- Ni2CsSe2 (Cmmm): r²SCAN magnetic moment per atom 0.00 Bohr magnetons per atom